DFT results

gold(111) (Fm-3m) on terbium phosphate (110) (I41/amd) / r2SCAN+rVV10 / shortest distance across: 2.43 Å / interface dipole: 0.291 eV
Fm-3m TiN(100) on R-3m KNdS2(10-14) / r2SCAN+rVV10 / shortest distance across: 2.74 Å / interface dipole: 0.230 eV
molybdenum phosphide (0001) (P-6m2) on potassium cuprate(III) (110) (Cmcm) / r2SCAN+rVV10 / shortest distance across: 2.08 Å / interface dipole: 1.60 eV
P4/mmm TiAlN2(001) [rock salt (100)] on Fddd RuGa2(111) / r2SCAN+rVV10 / shortest distance across: 2.18 Å / interface dipole: -2.84 eV
carbon(110) (Fd-3m) on Sc4C3(110) (I-43d) / r2SCAN+rVV10 / shortest distance across: 2.19 Å
Fm-3m Pt(110) on P4mm PbTiO3(100) / r2SCAN+rVV10 / shortest distance across: 2.10 Å / interface dipole: 1.20 eV
Fm-3m TiN(100) on I-42d MgSiAs2(001) / r2SCAN+rVV10 / shortest distance across: 2.29 Å / interface dipole: -2.59 eV
ZrMo2(110) (Fd-3m) on bismuth vanadate (010) (Pbcn) / r2SCAN+rVV10 / shortest distance across: 2.08 Å / interface dipole: -0.882 eV
titanium aluminide (110) (P4/mmm) on indium monoselenide (0001) (P63/mmc) / r2SCAN+rVV10 / shortest distance across: 2.55 Å / interface dipole: -0.911 eV
Sc3InN(100) (Pm-3m) on silica(01-11) (P3221) / r2SCAN+rVV10 / shortest distance across: 2.06 Å
aluminum(110) (Fm-3m) on lead titanate (100) (P4mm) / r2SCAN+rVV10 / shortest distance across: 1.80 Å / interface dipole: 1.38 eV
carbon(0001) (P63/mmc) on arsenic trisulfide (010) (P21/c) / r2SCAN+rVV10 / shortest distance across: 3.30 Å / interface dipole: -0.174 eV